Simulation summary

r2SCAN+rVV10 run on otherwise H-terminated diamond (111) surface, reaction NH3(g) → NH2* + H* (dissociative adsorption) at two neighbouring top atoms (bare C and bare C), cell cross-section 0.88 nm² parallel to the surface (remark: its electronic state is in doubt) finished: d(N–C) at the TS (bond formed) = 3.62 Å, d(H–C) at the TS (bond formed) = 1.26 Å, R(N-H) in the transition-state geometry, bond broken = 1.39 Å, lower bound on the imaginary frequency of the transition state = 1076 cm⁻¹